We ran HSE06 ΔSCF on r²SCAN+rVV10 geometries on a Hf atom (in C8H25HfN4; bonded to 4 N, and to 2 O of the surface) of reacted Hf(NMe2)4 (turned into C8H25HfN4 (with H from the slab, on Hf and O)) on amorphous HfO<sub>2</sub> bearing 6.7 OH groups per square nanometer (coverage 0.84 per nm²) (remark: its lab check passed, but had no case like this; one small patch, and a learned potential made the glass; its calibration, in a metal, may not carry over; other products may be lower; less sure for a transition metal in a compound) and found that its binding energy E<sub>b</sub> of the hafnium 4f7/2 level with respect to the vacuum level of the surface without adsorbates (calibrated to one measured line) is 20.60 eV.

We ran r²SCAN ΔSCF on r²SCAN+rVV10 geometries on a Hf atom (in a molecule with no bond to the surface; bonded to O and 11 C) of intact adsorbed Hf(MeCp)2Me(OMe) on α-cristobalite SiO<sub>2</sub>(101) surface with 4.9 single silanol groups per nm² (coverage 0.61 per nm²) (remark: its lab check passed, but had no case like this; its calibration, in a metal, may not carry over; less sure for a transition metal in a compound) and found that its binding energy E<sub>b</sub> of the hafnium 4f7/2 level with respect to the vacuum level of the surface without adsorbates (calibrated to one measured line) is 21.17 eV.